| compound | space group | system | method | displacement of O from the ideal lattice site [Å] |
|---|---|---|---|---|
| Ir | Fm-3m | C-O pair (interstitial C and O off-centre on a vacant Ir site), 108-site cell, pair separation 2.68 Å, no common host neighbours, C with 5 and O with 3 Ir neighbours | r2SCAN meta-GGA | 1.15 |